Simulation summary

Crystal	Space group	Case	Functional	Electron work function [eV]
hexagonal ZrFe₃Ge₂	P6₃/mmc	(101̄2)-oriented surface	DFT (r2SCAN)	3.96